Calculations on a substitutional La impurity at the Zr site in orthorhombic hafnium zirconate (HfZrO4) (space group No. 65) with r²SCAN with HSE06 band edges (remark: further charges may be stable) yield a charge-state transition level (0/-) referenced to the VBM of 0.60 eV and a charge-state transition level (0/-) under the CBM of 4.70 eV. With DD-RSH-CAM, we obtain for Al on Mg's site in AgMg2AlSe4 (space group I-42m) (remark: further charges may be stable) a charge-state transition level (+/-) referenced to the VBM of 3.60 eV and a charge-state transition level (+/-) under the CBM of 0.09 eV. Calculations on a complex of a Hf monovacancy and a substitutional Ti impurity at the Hf site in tetragonal hafnium(IV) silicate (HfSiO4) (space group No. 141) with PBE0 yield a charge-state transition level (0/2-) referenced to the VBM of 2.19 eV. With r²SCAN+rVV10 with HSE06 band edges, we obtain for a substitutional Mn impurity at the Mg site in orthorhombic LiMg2InSe4 (space group No. 31) a charge-state transition level (+/0) referenced to the VBM of 0.35 eV and a charge-state transition level (+/0) under the CBM of 2.76 eV. With r²SCAN with HSE06 band edges, we obtain for a substitutional La impurity at the Sr site in orthorhombic SrCa3Ge2 (space group No. 26) a charge-state transition level (+/0) referenced to the VBM of 0.81 eV and a charge-state transition level (+/0) under the CBM of 0.01 eV. Calculations on a Ti monovacancy in MgAgAs-type TiPtGe with r²SCAN with HSE06 band edges yield a charge-state transition level (+/0) referenced to the VBM of 0.42 eV, a charge-state transition level (+/0) under the CBM of 1.20 eV, a charge-state transition level (0/-) referenced to the VBM of 0.50 eV, a charge-state transition level (0/-) under the CBM of 1.13 eV, a charge-state transition level (-/2-) referenced to the VBM of 0.59 eV and a charge-state transition level (-/2-) under the CBM of 1.03 eV. With DD-RSH-CAM, we obtain for interstitial O in orthorhombic Dy2OS2 (space group No. 62) (remark: further charges may be stable; 4f levels left out) a charge-state transition level (0/2-) referenced to the VBM of 2.60 eV and a charge-state transition level (0/2-) under the CBM of 1.00 eV. With HSE06, we obtain for a Zn monovacancy in tetragonal Zn2SnSiAs4 (space group No. 82) (2a site at (0, 0, 0)) (remark: further charges may be stable) a charge-state transition level (2+/2-) referenced to the VBM of 0.26 eV and a charge-state transition level (2+/2-) under the CBM of 1.10 eV. With DD-RSH-CAM, we obtain for antisite Al on the Te sublattice in tetragonal CaAl2Te4 (space group No. 125) (remark: further charges may be stable) a charge-state transition level (3+/+) referenced to the VBM of 0.45 eV, a charge-state transition level (3+/+) under the CBM of 1.75 eV, a charge-state transition level (+/0) referenced to the VBM of 1.46 eV, a charge-state transition level (+/0) under the CBM of 0.74 eV, a charge-state transition level (0/-) referenced to the VBM of 1.74 eV and a charge-state transition level (0/-) under the CBM of 0.46 eV. With HSE06, we obtain for interstitial H in IrPTe (space group Pbca) a charge-state transition level (+/-) referenced to the VBM of 1.07 eV and a charge-state transition level (+/-) under the CBM of 0.46 eV. Calculations on O on N's site in In2(CN2)3 (space group R-3c) with DD-RSH-CAM (remark: further charges may be stable) yield a charge-state transition level (+/0) referenced to the VBM of 4.01 eV, a charge-state transition level (+/0) under the CBM of 0.68 eV, a charge-state transition level (0/-) referenced to the VBM of 4.37 eV and a charge-state transition level (0/-) under the CBM of 0.32 eV. Calculations on a complex of a substitutional Li impurity at the Al site and a substitutional C impurity at the N site in wurtzite aluminium nitride (space group No. 186) with PBE0 (remark: C_N–Li_Al(+5) can rearrange into a lower defect; C_N–Li_Al(+5) may not be converged; C_N–Li_Al(+4) can rearrange into a lower defect; C_N–Li_Al(+4) may not be converged; C_N–Li_Al can rearrange into a lower defect) yield a charge-state transition level (5+/4+) referenced to the VBM of 0.74 eV. With r²SCAN+rVV10 with HSE06 band edges, we obtain for a substitutional Li impurity at the In site in zinc-blende indium monoarsenide (remark: further charges may be stable) a charge-state transition level (0/-) referenced to the VBM of 0.02 eV, a charge-state transition level (0/-) under the CBM of 0.40 eV, a charge-state transition level (-/2-) referenced to the VBM of 0.09 eV and a charge-state transition level (-/2-) under the CBM of 0.34 eV. Calculations on Er on Zn's site in Mg2ZnO3 (space group P-3m1) with r²SCAN with HSE06 band edges (remark: 4f levels left out) yield a charge-state transition level (+/0) referenced to the VBM of 4.94 eV and a charge-state transition level (+/0) under the CBM of 0.02 eV. Calculations on interstitial O in monoclinic rubidium tantalate with r²SCAN with HSE06 band edges yield a charge-state transition level (2+/+) referenced to the VBM of 0.51 eV, a charge-state transition level (2+/+) under the CBM of 4.62 eV, a charge-state transition level (+/0) referenced to the VBM of 1.09 eV, a charge-state transition level (+/0) under the CBM of 4.04 eV, a charge-state transition level (0/2-) referenced to the VBM of 2.79 eV and a charge-state transition level (0/2-) under the CBM of 2.34 eV. With r²SCAN with HSE06 band edges, we obtain for a substitutional N impurity at the O site in cotunnite hafnium(IV) oxide (Wyckoff 4c, x = 0.48, y = 0.25, z = 0.84) (remark: further charges may be stable) a charge-state transition level (3+/2+) referenced to the VBM of 1.36 eV, a charge-state transition level (3+/2+) under the CBM of 3.62 eV, a charge-state transition level (2+/+) referenced to the VBM of 1.38 eV, a charge-state transition level (2+/+) under the CBM of 3.60 eV, a charge-state transition level (+/0) referenced to the VBM of 1.52 eV and a charge-state transition level (+/0) under the CBM of 3.46 eV.